First-principles data

| formula | space group | theory | La–P nearest-neighbor distance [angstrom] | La–Pb nearest-neighbor distance [angstrom] |
|---|---|---|---|---|
| La5Pb3P | P63/mcm | r²SCAN | 2.93 | 3.38 |